DFT results

## CuSn₄ (space group Ccce), +1% biaxial strain in the (001) plane
GGA-PBE results
calculated band gap: 0.00 eV

## Ca2TiNbO6 (space group P4/mmm)
GGA-PBE results
volume: 12.4 Å³ per atom